transition-state theory on r²SCAN+rVV10 (no better than guessing on published processes) gives the initial uptake of tricarbonyl(trimethylenemethane)ruthenium after the inhibitor pentanenitrile (100 Pa; a layer with a one-molecule gap in each cell wherever it stays) on bare Ru(0001) versus amorphous SiO2 with 4.1 OH per nm² (precursor at 10 Pa) (remark: this method missed its lab check on sticking probabilities; first steps on ideal surfaces, not a film's selectivity; one patch of a glass that a learned potential made; the limits are for a further step that takes 1 s or no time; the reference surface relaxed to a lower form; the slab has a lower form; this approach missed its lab check on selectivity; uptake on Ru(0001) may be too high) a lower limit of log_10[R_uptake(Ru(0001))/R_uptake(SiO₂)] at 250 °C of 7.3, a lower limit of log_10[R_uptake(Ru(0001))/R_uptake(SiO₂)] at 350 °C of 7.0, an upper limit of the log10 uptake-rate ratio Ru(0001)/SiO₂ at 250 °C of 8.8 and an upper limit of the log10 uptake-rate ratio Ru(0001)/SiO₂ at 350 °C of 10.3.